Simulation summary

According to r2SCAN, HfTi2MoSi4 (space group Pmmm) has a volumetric mass density of 6.622 g/cc, a nearest-neighbor distance averaged over all atoms of 2.584 Å, a unit cell dimension a of 3.595 Å, a lattice constant b of 4.471 Å, a c-axis length of 7.528 Å and a mean distance d$_{avg}$ of the 12 nearest atoms from the Mo site of 2.775 Å.